Simulation summary

Crystal	Space group	System	Method	Remark	Result
RuNbB	No. 189	-	RPBE	-	DOS within ~0.2 eV of EF 0.647 states/eV per atom
Sn2Al2Sr3	No. 71	-	r2SCAN	-	DOS within ~0.2 eV of EF 0.273 states/eV per atom
Al2Sn	No. 71	-0.8% biaxial strain in the (010) plane	PBE+SOC	-	DOS within ~0.2 eV of EF 0.446 states/eV per atom; avg. Fermi velocity vF 14.00 10⁵ m/s
AlZr2	No. 140	+1% biaxial strain in the (001) plane, other dimensions held	PBEsol	-	DOS within ~0.2 eV of EF 1.124 states/eV per atom; E_strained − E_unstrained 2.551 meV per atom; average of the two in-plane principal stresses (tension taken as positive) 2.179 GPa
Sn2InAu2Ag3	No. 6	-0.8% uniaxial strain along [001]	r2SCAN	-	DOS within ~0.2 eV of EF 0.308 states/eV per atom; E_strained − E_unstrained 0.044 meV per atom; uniaxial stress (tension positive) -0.151 GPa
CdPbSSe	No. 25	-	LDA	doubtful	DOS within ~0.2 eV of EF 0.052 states/eV per atom
WNbTe4	-	sheet, +2% biaxial strain in its plane	LDA	doubtful: the average over energy may be far from the value at the Fermi level itself, and can even change the other way	DOS within ~0.2 eV of EF 0.696 states/eV per atom
rammelsbergite (NiAs2)	-	+1.6% biaxial strain in the (001) plane	SCAN	-	DOS within ~0.2 eV of EF 0.385 states/eV per atom
TiInO3	No. 221	-	r2SCAN	-	DOS within ~0.2 eV of EF 0.263 states/eV per atom; Voigt–Reuss–Hill shear modulus 77.24 GPa; Young's modulus (Voigt–Reuss–Hill average) 204.7 GPa; single-crystal elastic constant C11 316.9 GPa; single-crystal elastic constant C12 134.0 GPa; single-crystal elastic constant C44 68.99 GPa
Ni4Hg3Si3	Pm	-	PBE	-	DOS within ~0.2 eV of EF 0.294 states/eV per atom
IrTiGe2	No. 31	-	SCAN	-	DOS within ~0.2 eV of EF 0.563 states/eV per atom
CaNiGeH	P4/nmm	+1% biaxial strain in the (100) plane	PBEsol	-	DOS within ~0.2 eV of EF 0.352 states/eV per atom; E_strained − E_unstrained 0.994 meV per atom; average of the two in-plane principal stresses (tension taken as positive) 1.208 GPa
Al3AgNi3Fe	No. 99	-	PBE	-	DOS within ~0.2 eV of EF 0.636 states/eV per atom
AuAgSe	Pmmm	at 15 GPa	WC	-	DOS within ~0.2 eV of EF 0.261 states/eV per atom
Al6WTi	No. 123	-	r²SCAN+SOC	-	DOS within ~0.2 eV of EF 0.256 states/eV per atom
ZrHf9	No. 187	-	PBEsol	-	DOS within ~0.2 eV of EF 0.751 states/eV per atom